Calculated properties

r2SCAN meta-GGA predicts that Zr2Si2AsTe (#139) has a formation energy per atom of -0.85 eV/atom.
r2SCAN meta-GGA predicts that Na2ZnF4 (#61) has a formation energy per atom of -2.81 eV/atom.